{"compound": "V2MoO8", "space_group": "P1", "system": "no spin", "method": "r2SCAN+rVV10", "ρ_calc [g/cc]": 3.77, "energy of cohesion [eV/atom]": 5.82}
{"compound": "Na2PdH3", "space_group": "Pmmm", "method": "r2SCANh", "ρ_calc [g/cc]": 2.97, "E_hull (compound itself excluded from the hull) [meV per atom]": 29}